DFT results

r²SCAN predicts that a (111)-oriented surface of TiRu3 [No. 221] has a WF of 4.60 eV.
HSE predicts that Au17GaAl18S36 [No. 38] has a net magnetization of 0.00 μ_B/atom.
HSE gives zinc orthotellurate [No. 206] a calculated band gap of 2.84 eV.
HSE predicts that PtMo2O8 [C2/c] has a calculated band gap of 2.49 eV.
HSE predicts that ZnNiO3 [No. 148] has a calculated lowest direct bandgap of 2.65 eV.
r2SCAN+rVV10 gives CoSbS [Pca21] a formation energy of -0.38 eV atom⁻¹.
r²SCAN predicts that a (001)-oriented surface of sodium aluminate [No. 92] has a surface formation energy of 1.65 J/m².
r²SCAN gives La4Os12Ir3As49 [No. 148] a formation energy of -0.46 eV atom⁻¹.